Simulation summary

r2SCAN gives a neutral Zn vacancy in TiIrZn2 [Fm-3m] (Zn-rich) an E$_{f}$ of -1.15 eV. r2SCAN+rVV10 predicts that monoclinic CaGd$_{2}$Te$_{4}$ [C2/m] has a calculated electronic band gap of 1.27 eV. r2SCAN gives Li2GeOS2 [Cmc21] a degree of flatness of the equilibrium particle shape of 2.419, a largest {hkl} Wulff area fraction of 51 %, an average surface energy γ$_{avg}$ of the Wulff particle of 0.26 J m-2 and a formation energy E$_{f}$ of 5 nm NPs of -1.317 eV atom⁻¹. HSE06 predicts that monoclinic Ag$_{2}$MgSiSe$_{4}$ [Pc] (carriers: holes) has a minimum effective mass of holes over all directions at the HSE06 level of 1.03 m_0, a maximum effective mass of holes over all directions with the HSE06 hybrid functional of 2.10 m_0, an assured valence-band density of states effective mass at the HSE06 level of 1.08 m_0, a N$_{v}$*K* for holes (HSE06) of 1.3, an assured HSE06 complexity factor for holes of 0.8 and a minimum vertical separation between the two highest valence bands near the VBM (HSE06) of 0.04 eV.